DFT results

diamond cubic Si [Fd-3m], interstitial Li, charge +1, Td symmetry by PBEsol at r²SCAN's lattice -> average distance between the defect Li and its 4 neighbouring Si atoms in a supercell of 64 lattice sites sampled at a single k-point 2.443 Å